Simulation summary

DFT (r2SCAN) run on Rh₂Si [Pnma, #62], (001) facet, slab thickness = 11.1 Å finished: surface energy σ = 2.30 J m-2